According to CCSD(T)//ωB97X-D3(BJ), the formation of the SiF3⁺/SiF3O⁻ ion pair in electron collisions with free (SiF3)2O molecules (parent molecule: hexafluorodisiloxane) (remark: not checked against measurements) has a thermochemical threshold at 0 K of 11.14 eV.